crystal & symmetry & case & theory & workfunction [eV] \\
\hline
Au8Al & C2/m & (100) surface, 17.6 Å film & HISS & 4.80 \\
FeZr3(100) surface & Cmcm & d_slab = 4.9 Å & DFT (PBEsol) & 3.45 \\